Simulation summary

| formula | case | theory | remark | energy relative to the perovskite phase [meV per formula unit] |
|---|---|---|---|---|
| ilmenite CdHfO3 | stress-free | DFT (PBEsol) | not checked against measurements; the ilmenite-type cell's phonons weren't tested | 22.6 |
| 4H polytype of CaSnO3 | stress-free | DFT (PBEsol) | not checked against measurements; the 4H hexagonal cell's phonons weren't tested | 386.2 |
| ilmenite SrGeO3 | stress-free | r²SCAN+rVV10 | not checked against measurements; the ilmenite-type cell's phonons weren't tested | 505.9 |
| 4H polytype of PbTiO3 | stress-free | HSE06 on r²SCAN+rVV10 geometries | not checked against measurements; functionals give different forms of the perovskite cell; functionals give different forms of the 4H hexagonal cell; the 4H hexagonal cell's phonons weren't tested | 234.1 |
| 4H hexagonal BaTiO3 | stress-free | HSE06 on r²SCAN+rVV10 geometries | not checked against measurements; the 4H hexagonal cell's phonons weren't tested | 112.7 |
| ilmenite-type SrCeO3 | stress-free | HSE06 on r²SCAN+rVV10 geometries | not checked against measurements; the ilmenite-type cell's phonons weren't tested | 96.2 |
| 4H polytype of YScO3 | stress-free | HSE06 on r²SCAN+rVV10 geometries | not checked against measurements; the 4H hexagonal cell is probably only metastable; the 4H hexagonal cell's phonons weren't tested | 393.7 |
| defect-pyrochlore CaGeO3 | stress-free | DFT (PBEsol) | not checked against measurements; the defect-pyrochlore cell's phonons weren't tested | 1211.0 |
| ilmenite-type TbScO3 | stress-free | DFT-LDA | not checked against measurements; the ilmenite-type cell's phonons weren't tested | 353.4 |
| 4H polytype of CdSnO3 | stress-free | HSE06 on r²SCAN+rVV10 geometries | not checked against measurements; the 4H hexagonal cell's phonons weren't tested | 256.3 |
| defect-pyrochlore-type CaHfO3 | stress-free | r²SCAN+rVV10 | not checked against measurements; the defect-pyrochlore cell is probably only metastable; the defect-pyrochlore cell is partly reconstructed; the defect-pyrochlore cell's phonons weren't tested | 1177.6 |
| 4H polytype of LaYO3 | stress-free | DFT-LDA | not checked against measurements; the 4H hexagonal cell is probably only metastable; the 4H hexagonal cell is partly reconstructed; the 4H hexagonal cell's phonons weren't tested | 449.0 |